formula; space group; functional; calculated minimum direct band gap [eV]
AuLaO₂; R-3m, no. 166; M05; 4.859